Calculated properties

According to LAK on r²SCAN geometries, an O atom (bonded to 2 In and 2 Zn; 3.14 Å from the defect) at interstitial H (charge +1; as a hydroxyl; nearest metals In at 2.5 Å, Ga at 2.5 Å, Zn at 2.5 Å, In at 2.5 Å and In at 3.0 Å) in amorphous form of InGaZnO₄ (remark: such values missed their lab check; a learned potential made the glass) has a ¹⁷O NMR quadrupolar coupling parameter C_Q of -1.24 MHz.

At the scalar-relativistic MP2 level, the calcium–cadmium neutral-atom pair in isolation (lowest-energy electronic solution found, vs. two non-interacting atoms) (remark: not checked against measurements) shows a two-body interaction energy at 2.2 Å separation of 3.105 eV, a two-body interaction energy at 2.4 Å separation of 1.727 eV, a two-body interaction energy at 2.6 Å separation of 0.914 eV, a two-body interaction energy at 2.8 Å separation of 0.443 eV, a two-body interaction energy at 3 Å separation of 0.179 eV and a two-body interaction energy at 3.25 Å separation of 0.013 eV.

At the r²SCAN+rVV10 level, an Y_Hf–V_O pair at the 180° domain wall lying in the (010) plane of the polar o-phase (Pca2₁) of HfO₂ (Pbca-type wall reversing the tetragonal pattern but keeping polar-layer registry, q = +1 complex involving a 3-coordinate O site, at (0, 0, 0) and (0.25, -0.25, 0.25) in the paraelectric parent cell, one per 53 Å² of wall) shows a d_min(Y) at the lowest-energy domain-wall site of 2.12 Å, a Bader charge of Y at its most stable site at the domain wall of 2.22 e, a smallest Y bond length, lower-energy domain of 2.11 Å and an Y Bader charge in the more stable domain of 2.22 e.

According to B2GP-PLYP-D3(BJ)//ωB97X-D3(BJ), the gas-phase dissociative electron attachment e⁻ + SiF2(NEt2) → SiF(NEt2) + F⁻ (remark: not checked against measurements) has a thermochemical onset at 0 K of 1.14 eV.

According to RPBE on rescaled rev-vdW-DF2 geometries, tantalum incorporated at one Si lattice site 1.9 Å beneath the PtSi(011) surface (Si-terminated) (cell edges b₀ < a₀ < c₀) (remark: the same calculation in rev-vdW-DF2 missed its lab check on pure metals) has a formation energy of substitutional Ta on the Si site (referenced to the elemental solids) of 1.67 eV and a solute segregation energy (zero at the corresponding site 5.1 Å deep, negative where this site is more stable) of -0.12 eV.

At the r²SCAN-D4//ωB97X-D3(BJ) level, the gas-phase reaction e + CHBr₂ → CBr₂ + H⁺ + 2e (remark: not checked against measurements) shows a thermochemical onset at 0 K of 17.40 eV.

At the HSE06-D3(BJ)//r²SCAN+rVV10 level, the etch step *OH + *OH → *O + H2O(g) (H2O forming from OH and a neighbouring OH; once the site has reacted with 2 HBr) on clean (001) facet of m-HfO₂ (cell area 1.06 nm²) (remark: not checked against measurements; the initial surface may have a lower form; the surface is metastable, as it has a lower form) shows a ΔE to the separated products of 1.81 eV.

According to r²SCAN+rVV10, La,Ce-codoped t-HfO₂ (P42/nmc) with 12.5% La and 6.25% Ce on the cation sublattice and 3.12% of O sites vacant for charge compensation (zero stress, one Hf₂₆La₄Ce₂O₆₂ special quasirandom structure (SQS)) (remark: the tetragonal cell is distorted, and is tetragonal only on average) has an effective CN of La of 7.3, a mean bond length of lanthanum atoms of 2.431 Å, an effective CN of Hf of 6.6, a mean bond length of hafnium atoms of 2.135 Å, an effective CN of Ce of 7.1 and a mean bond length of cerium atoms of 2.320 Å.

According to r2SCAN meta-GGA, Au on Si's site in CoSi2 [Fm-3m] (remark: not checked against measurements) has a dissolution energy of Au with elemental bulk Au and Si as reference states of 2.33 eV.

At the B2GP-PLYP-D3(BJ)//ωB97X-D3(BJ) level, the gas-phase ion-pair formation e⁻ + BMe(OMe)2 → B(OMe)2⁺ + CH3⁻ + e⁻ (remark: not checked against measurements) shows a thermochemical onset at 0 K of 10.38 eV.

At the harmonic transition-state theory on optB88-vdW//rev-vdW-DF2 level, the reaction CHCHCHCO* → CHCHCH* + CO* on Rh(211) (remark: the same calculation in rev-vdW-DF2 missed its lab check on barriers) shows a base-10 logarithm of the forward reaction rate constant in s⁻¹ at 200 °C of 8.4, a base-10 logarithm of the forward reaction rate constant in s⁻¹ at 300 °C of 9.4, a base-10 logarithm of the forward reaction rate constant in s⁻¹ at 400 °C of 10.1 and a log10 of the backward rate constant in site⁻¹ s⁻¹ at 300 °C and unit coverages of 0.8.

According to r²SCAN+rVV10, a single Co adatom on a 1-ML pseudomorphic Ni overlayer on Cu(100) (remark: not checked against measurements; the added element's arrangement is assumed) has a surface migration energy by the hopping mechanism, easiest direction of 0.851 eV and an E_a for exchange with a surface atom of 0.789 eV.

According to PBE0-D3(BJ), gaseous InH2(NH2) has a d(In-H), centre to ligand of 1.713 Å, a d(In-N), centre to ligand of 2.009 Å, a central In atomic charge from intrinsic atomic orbitals of 0.73 e and a Bader charge of the central In atom of 1.26 e.

According to harmonic transition-state theory on r²SCAN+rVV10//rev-vdW-DF2, the reaction CH3C(CH3)N* → CH3C(CH2)N* + H* on W(110) (remark: the same calculation in rev-vdW-DF2 missed its lab check on barriers) has a base-10 logarithm of the forward reaction rate constant in s⁻¹ at 200 °C of 7.8, a base-10 logarithm of the forward reaction rate constant in s⁻¹ at 300 °C of 8.7, a base-10 logarithm of the forward reaction rate constant in s⁻¹ at 400 °C of 9.3 and a log10 of the backward rate constant in site⁻¹ s⁻¹ at 300 °C and unit coverages of 0.3.

According to optB88-vdW//r²SCAN+rVV10, the reaction WCl5 → WCl4* + Cl* at a full inhibitor layer of aniline (bound by aniline → C6H6N* + ½ H2; 4.5 per nm²) on bare TiN(100) (1.78 nm² cell) (remark: not checked against measurements; the top may be a constrained point on the way into the layer) has a transition-state level, with the zero of energy at the separated reactants of 0.59 eV and a transition-state destabilization by the inhibitor (positive if raised), inhibited minus uninhibited surface at their respective best sites of 5.05 eV.

According to PBE0-D3(BJ)/SMD//B3LYP-D4 with no outer waters, the aqueous conversion of [CuF2(OH)(H2O)]⁻ (square planar, doublet) to [CuF2(OH)]⁻ (T-shaped, doublet) (water gained or lost referenced to the liquid) (remark: not checked against measurements) has a ΔG° at 25 °C of 11.0 kJ/mol.